Simulation summary

Compound & Method & Energy from the start [eV] \\
\hline
Si: the Si(001) surface with 2 O and 4 H added, and 2 Si removed, structure a33fc3 & r2SCAN meta-GGA & -0.57 \\